ZnSiO3 (R32) (+4.5% uniaxial strain along [11-20]) was studied in MACE-MPA-0 (machine-learned potential), where its E_strain equals 9.167 meV atom⁻¹ and its longitudinal stress in uniaxial tension (+) or compression (−) equals 7.104 GPa.

Within r2SCAN, B3AlP2Sb2 (Amm2) is found to have a distance from Al to its farthest first-shell neighbor of 2.515 Å.